First-principles data

When Ir incorporated on the Pd sublattice (Ir_Pd) in CdI2-type palladium ditelluride (16.7% Ir substitution) is calculated with r²SCAN, the density of states within about 0.4 eV of the Fermi level is 0.408 states/eV per atom.
When Te incorporated on the Se sublattice (Te_Se) in Y2Ga2Se in R-3m, #166 (1 in every 7 substituted) is calculated with HSEsol, the density of states within about 0.4 eV of the Fermi level is 0.188 states/eV per atom.
When a neutral In-on-Mg antisite defect (In_Mg) in Mg2In3 in R-3m, #166 (periodic cell with 35 atoms) is calculated with PBEsol (remark: doubtful: it relaxed to a cell whose proportions differ from the given one's by over 8%), the density of states within about 0.4 eV of the Fermi level is 0.394 states/eV per atom.
When Zn incorporated on the Al sublattice (Zn_Al) in tetragonal Pt3Al in P4/mbm, #127 (12.5% Zn substitution) is calculated with r²SCAN (remark: doubtful: the k-mesh, or the interpolation on it, may be too coarse), the density of states within about 0.4 eV of the Fermi level is 0.537 states/eV per atom.
When a neutral Ga-on-Ge antisite defect (Ga_Ge) (site 2 of 3) in La2Cu3GaGe4 in P-4m2, #115 (periodic cell with 30 atoms) is calculated with r²SCAN, the density of states within about 0.4 eV of the Fermi level is 0.262 states/eV per atom.
We ran HSE06 on a neutral Hf vacancy (12-fold site) in Hf4Co7Ge3Si3 in R3m (34-atom cell) and found that its density of states within about 0.4 eV of the Fermi level is 0.256 states/eV per atom.
When Al substituting for Si (site 1 of 2) in Ca3Ni4Si4N3 in I4/mmm (12.5% Al) is calculated with HSE03, the density of states within about 0.4 eV of the Fermi level is 0.195 states/eV per atom.
When YbAl2Si2 in P-3m1, #164 is calculated with HISS, the density of states within about 0.4 eV of the Fermi level is 0.108 states/eV per atom.
When a neutral missing Ti atom (v_Ti) (site 4 of 5) in Ti5NbC2N4 in P3m1, #156 (periodic cell with 48 atoms) is calculated with HSE06 (remark: doubtful: the cells may differ in a second way, such as a distortion that only some of them made, so their differences needn't come from the stated change), the density of states within about 0.4 eV of the Fermi level is 0.243 states/eV per atom.
We ran r2SCAN+SOC on Sr2AuCu3As4 in P-4m2, #115 and found that its density of states within about 0.4 eV of the Fermi level is 0.335 states/eV per atom.
We ran PBEsol on SnGe6Si in Cm, #8 and found that its density of states within about 0.4 eV of the Fermi level is 0.082 states/eV per atom.
When a neutral Sr vacancy (next to 1 Au, 8 Sn and 5 Sr) in Sr5Au2Sn5 in C2/m (36-atom cell) is calculated with HSE06, the density of states within about 0.4 eV of the Fermi level is 0.467 states/eV per atom.